| Crystal | Space group | System | Method | Remark | Result |
|---|---|---|---|---|---|
| trigonal ordered In$_{0.25}$Al$_{0.75}$Bi | P3m1, trigonal | using the InAl$_{3}$Sb$_{4}$ cell parameters | DFT (PBEsol) | - | average nearest-neighbor distance 2.691 Å; average distance from the Bi site to its 4 nearest neighbors 2.709 Å |
| monoclinic CsInS$_{2}$ | C2/c, monoclinic | using the CsGaS$_{2}$ cell parameters | DFT (PBEsol) | without LO-TO splitting | ω$_{max}$(Γ) 354 cm^-1 |